DFT results

According to PET-OMat-S (machine-learned potential), Pb₂TiNbO₆ (#123) has a G_VRH of 74.85 GPa, an E_Hill of 196.2 GPa, an elastic constant C11 of 301.2 GPa, an elastic constant C12 of 109.6 GPa, an elastic constant C13 of 110.2 GPa and an elastic constant C33 of 292.3 GPa.

At the PBEsol level, Ca₂LaNbO₆ (#87) shows a mean atomic volume of 14.3 A^3/atom.

At the r2SCAN+SOC level, Zr2Ir3In2 (R-3m) shows an average DOS within approximately ±0.2 eV of the Fermi level of 0.285 states/eV per atom.

At the r2SCAN level, Cs₃La₃Te₂S₄ (#1) shows a maximum zone-centre phonon frequency ω_max of the modelled cell of 227.8 1/cm and an energy of mixing ΔE_mix (reference states: CsLaTe₂ and CsLaS₂, both in space group R3m) of 29.82 meV atom⁻¹.

At the MACE-MPA-0 (machine-learned potential) level, Be₂Ge₂BiSb₃ (#5) (remark: without LO-TO splitting) shows a highest Γ-point phonon frequency of 450 1/cm.

At the HSE06 level, TaRu₅Si₄ (#123) (at 4 GPa) shows a wavenumber of the lowest-lying optical phonon at the Brillouin zone centre (negative if imaginary) of -36.46 1/cm.

According to optB86b-vdW, W2AlNi (Pmm2) (on the lattice of W2IrNi) has an average DOS within approximately ±0.2 eV of the Fermi level of 0.887 states/eV per atom and a ⟨v_F⟩ of 2.692 10⁵ m/s.

According to HSE06, ZnSc₂In (#47) has a K_0 of 76 GPa.

According to revPBE0+SOC, FrKBr₂ (#166) (in the FrKCl₂ lattice) has a computed smallest valence-to-conduction band gap at the same k-point of 6.068 eV.

At the MS0 level, La₂Ni₃Ge (#187) shows a mean atomic volume of 19.6 A^3/atom.

At the r2SCAN level, Hf₂MoSiC₄ (#156) (+1.5% uniaxial deformation along [11̄00]) shows a mean atomic volume of 13.7 A^3/atom.

At the PBEsol level, NbRu3Co2 (P-6m2) (remark: without LO-TO splitting) shows a highest Γ-point phonon frequency of 292 1/cm.

According to PBEsol, Ba₂Ca₂InGa₃Al₄ (#107) has a K_0 of 36 GPa.

At the HSE06 level, Ti₂PtNiAl₂ (#187) shows an average DOS within approximately ±0.2 eV of the Fermi level of 0.527 states/eV per atom.

At the r2SCAN+rVV10 level, Rb₂MoCl₄Br₂ (#139) shows a mean atomic volume of 28.7 A^3/atom.

According to SevenNet-l3i5 (machine-learned potential), BaAg₂Ga₂ (#139) (remark: doubtful: it relaxed to a cell whose proportions differ from the given one's by over 8%) has a mean atomic volume of 24.1 A^3/atom.

According to LDA, W₂CrFe (#225) has a net magnetic moment μ of 0.39 Bohr magnetons per atom.

According to MS-B86bl, ZrAuCl₆ (#2) has an average DOS within approximately ±0.2 eV of the Fermi level of 0.559 states/eV per atom.

At the revM11 level, Ba₂LaNbO₆ (#87) shows a computed bandgap energy of 10.24 eV.

At the r2SCAN level, A-type Y2O3 (P-3m1) (+1.8% shear strain between [0001] and [11-20]) shows a low-frequency dielectric constant of 18.8. In the lab, Y2O3 (Ia-3) shows a static permittivity of 15 (gate dielectric).

According to PBEsol, Cd₂Zn₄SeS₅ (#1) has an aggregate compressional wave velocity V_P of 4.747 km s⁻¹, a shear sound speed (polycrystalline) of 2.390 km s⁻¹ and a Θ_D (elastic) of 287.4 K.

According to PBEsol, pyrite-type GeN₂ ((001) plane strained biaxially by +1.5%, remaining dimensions unchanged) (remark: without LO-TO splitting) has a highest Γ-point phonon frequency of 967 1/cm.

According to r2SCAN+D3(BJ), AlGaSeS (#6) has a directional harmonic mean hole mass ⟨1/m_h*⟩⁻¹ of 0.477 mₑ, a maximum zone-centre phonon frequency ω_max of the modelled cell of 434.8 1/cm and an energy of mixing ΔE_mix (reference states: Ga₂SeS and Al₂SeS, both in space group P2/m) of -23.47 meV atom⁻¹.

At the r2SCAN+D3(BJ)+SOC level, Mo₂C (#58) shows an average DOS within approximately ±0.2 eV of the Fermi level of 0.542 states/eV per atom.